Calculated properties

At the optB88-vdW//r²SCAN+rVV10 level, the reaction Mo(PhEt)2 → C16H19Mo* + H* (by C-H scission; Mo(PhEt)2 = bis(ethylbenzene)molybdenum) at a full inhibitor layer of pyridine (bound by pyridine → C5H4N* + ½ H2; 4.6 per nm²), less one molecule per cell, on bare Mo(110) (1.54 nm² cell) (remark: not checked against measurements; a spectator ligand has slipped on or left its metal) shows an energy barrier with respect to the adsorbed state of 1.79 eV.
According to r²SCAN ΔSCF on r²SCAN+rVV10 geometries, an N atom (in C12H33HfN4; bonded to H, 2 C and Hf; donating an H bond to O) of reacted Hf(NEtMe)4 (turned into C12H33HfN4 (with H from the slab, on O)) on amorphous SiO2 with 4.1 OH per nm² (coverage 0.69 per nm²) (remark: not checked against measurements; one small patch, and a learned potential made the glass; the surface is metastable, as it has a lower form; other products may be lower) has a N 1s core-level shift relative to N bonded to 2 C and one Hf in gas-phase Hf(NEtMe)4 of 1.94 eV, an initial-state N 1s CLS (ref. N bound to 2 C and Hf in TEMAH gas) of 1.98 eV and a N 1s final-state shift vs. N bonded to 2 C and Hf in TEMAHf vapor of -0.04 eV.
According to LAK ΔSCF on r²SCAN geometries, an O atom (neighbours Ga at 1.84 Å (which has 4 O), Ga at 1.91 Å (5 O), Zn at 2.02 Å (5 O)) in a-InGaZnO4 (cooling rate 270 K/ps) (defect-free, melt-quenched sample 5) (remark: not checked against measurements; a learned potential made the glass) has a core-electron binding energy shift ΔCEBE of O 1s from the O mean in the defect-free film of -0.42 eV.
At the optB88-vdW//rev-vdW-DF2 level, the reaction N2O* → N2* + O* on Ru(0001) precovered with 7.9 CO per nm² (1.02 nm² cell) (remark: not checked against measurements) shows an energy change of the surface reaction, each species adsorbed on its own of -2.65 eV.
At the LDA level, Hf0.5Zr0.5O2 (polar orthorhombic, Pca2_1) co-doped with Gd on 6.25% and Ga on 6.25% of cation sites, with charge-compensating vacancies on 3.12% of the O sublattice (relaxed lattice parameters and positions (zero stress), one Hf14Zr14Gd2Ga2O62 SQS, no configurational averaging) (remark: not checked against measurements) shows a mean optical dielectric constant of 5.19.
At the HISS + transition-state theory with a kT/h prefactor level, a silicon dangling bond back-bonded to three silicon atoms near the interface of Al2O3 with Si(001) (0.9 Å into the Si from interface 1, the upper (001) face of Si against Al2O3, total charge 0, reaction: Si-H → H in one of that atom's back bonds) (remark: one path at one site in one model; the same calculation in HSE06 missed its lab check) shows a log10 of the forward rate constant (s⁻¹) from the ZPE-corrected barrier at 125 °C of -11.2, a log10 of the forward rate constant (s⁻¹) from the ZPE-corrected barrier at 400 °C of -1.1, a log10 k_−1 (k_−1 in s⁻¹, reverse step, ZPE-corrected) at 125 °C of 1.8 and a log10 k_−1 (k_−1 in s⁻¹, reverse step, ZPE-corrected) at 400 °C of 6.6.
According to RPBE+D4, Si at the coincidence interface of Ir(111) with two sheets of graphene (one solute atom per 0.83 nm², matched at 13:16 surface cells, rotated by 13.9°, graphene strained by -0.5% and -0.5%) (remark: the same calculation in r2SCAN missed its lab check; an idealized interface, with no sites tried inside the graphene) has a solute-induced change in the work of separation per solute atom in the Rice-Wang model, solute on the Ir side after fracture (negative = embrittling) of -0.04 eV.
According to ωB97X-D3(BJ), the reaction of ZrCl4 with N2H4 to form Zr(NH2NH)Cl3 and HCl in the gas phase has a Zr-N distance (new bond, first product) of 1.99 Å, a Mayer's bond order for the new zirconium-nitrogen bond in the first-listed product of 1.32, a charge on Zr in the first product from Hirshfeld population analysis of 0.61 e, a r_H–Cl (new bond in product 2) of 1.28 Å and a MBO of the newly formed H–Cl bond in product 2 of 0.99.
At the LC-ωPBE-D3(BJ)/SMD//B3LYP-D4 level, the reaction Si(CH3)3(OSiH3) + H2O2 → Si(CH3)3(OOH) + SiH3(OH) in aqueous solution (1 M in pure H2O, no dissociation, no explicit solvent waters) (remark: checked against only a few measurements) shows a reaction free energy at 25 °C of 24.7 kJ/mol.
According to r²SCAN + T-matrix and Boltzmann transport, an interstitial B atom in β-trisilicon tetranitride (q = +1, defect density 1×10²⁰ cm⁻³, without phonon-carrier scattering, orientational average) (remark: this method missed its lab check on dopants that give free carriers; the defect's scattering is probably a little low; this method makes the pure crystal's conductivity far too high) has a 300 K thermal resistivity rise due to defects of 4.2 m K/kW.
According to PBEsol at r²SCAN's lattice, a defect pair of an interstitial H atom and Cu incorporated on the Zn sublattice in zincite (zinc monoxide) (q = 0, point group Cs) has a length of the defect's H-O bond of 1.002 Å and a H...O separation between the hydrogen of the defect and the closest acceptor it points towards of 2.428 Å.
At the LDA level, cubic rocksalt (B1) ZnO with 16.7% strontium substitution on the cation sublattice (relaxed lattice parameters and positions (zero stress), one Zn40Sr8O48 SQS, no configurational averaging) (remark: the same calculation in r2SCAN+rVV10 missed its lab check) shows an energy relative to the wurtzite phase of 164.8 meV per formula unit.
According to HSE06, Cl on N's site in Si2CN4 in Aea2 (on the 8b site with 1 C neighbours at a mean 1.21 Å, with the pure elements as reservoirs) (remark: not checked against measurements) has a defect formation energy E^f for a mid-gap Fermi level of 1.29 eV, a most stable charge state with the Fermi level at midgap of 0.00 e, a defect formation energy ΔHD,q (q = +2, EF = EV) of 0.37 eV and a defect formation energy ΔHD,q (q = 0, EF = EV) of 1.29 eV.
According to LC-ωPBE-D3(BJ)/SMD//B3LYP-D4, the aqueous cleavage of the Si-H bond of Si(OSiH3)3-H (a cluster model of silicon's native oxide) by HF with H3O⁺ (3 additional explicit water molecules, 1 M preassociated etchant, associative pathway) (remark: this method missed its lab check) has a G_rel of the reactant complex (RC) at 25 °C, with the infinitely separated reactants set to zero of 42.4 kJ/mol, a Gibbs free energy of the first transition state (Si-F bond formation and 2 H transfers) relative to the separated reactants at 25 °C of 77.3 kJ/mol, a G_rel of the intermediate (adduct, 25 °C, separated reactants as reference) of 69.5 kJ/mol, a G_rel of the second TS (Si–H bond rupture with H transfer, 25 °C, zero at the isolated reactants) of 102.6 kJ/mol and a ΔG of the product complex vs. separated reactants (25 °C) of -67.0 kJ/mol.
At the rev-vdW-DF2 level, the reaction Mo(NH2)F5* → Mo(NH)F5* + H* on Mo/N-terminated β-Mo2N(001) (remark: this method missed its lab check) shows an activation energy from the adsorbed reactant of 1.20 eV.
According to HSE06 + Boltzmann transport with a constant relaxation time, Lu5Si3 in #193 (at the r2SCAN equilibrium geometry) (remark: the same calculation in r2SCAN missed its lab check on Hall coefficients for a constant mean free path) has a normal Hall coefficient at 295 K (low field along a, negative for n-type conduction) of -14.7 ×10⁻¹⁰ m³/C, a low-field ordinary Hall coeff. (295 K, B ∥ c, n-type negative) of -28.0 ×10⁻¹⁰ m³/C and a directional mean of the ordinary Hall coefficient for ωcτ ≪ 1 at 295 K (RH < 0 for electrons) of -19.1 ×10⁻¹⁰ m³/C.